Simulation summary

Compound & Space group & System & Theory & Remark & Result \\
\hline
monoclinic ZrO$_{2}$ & P2$_{1}$/c, no. 14 & oxygen vacancy defect adjacent to a tantalum-for-zirconium substitution, -1 charge state, on the oxygen site with 4 zirconium neighbors between 2.15 and 2.27 Å & r²SCAN & such values missed their lab check & O 1s XPS binding energy shift from the pristine host (initial-state approximation, one atom 2.0 Å away from the defect center) 0.26 eV; O 1s XPS binding energy shift from the pristine host (initial-state approximation, one atom 2.2 Å away from the defect center) 0.10 eV; O 1s XPS binding energy shift from the pristine host (initial-state approximation, one atom 2.3 Å away from the defect center) -0.06 eV; O 1s XPS binding energy shift from the pristine host (initial-state approximation, one atom 2.6 Å away from the defect center) -0.13 eV; O 1s XPS binding energy shift from the pristine host (initial-state approximation, one atom 2.8 Å away from the defect center) -0.20 eV; O 1s XPS binding energy shift from the pristine host (initial-state approximation, one atom 3.1 Å away from the defect center) -0.23 eV \\
monoclinic HfO$_{2}$ & - & interstitial copper atom adjacent to an yttrium-for-hafnium substitution, in the q = +2 charge state & r²SCAN & such values missed their lab check & O 1s XPS binding energy shift from the pristine host (initial-state approximation, one atom 5.2 Å away from the defect center) 0.58 eV \\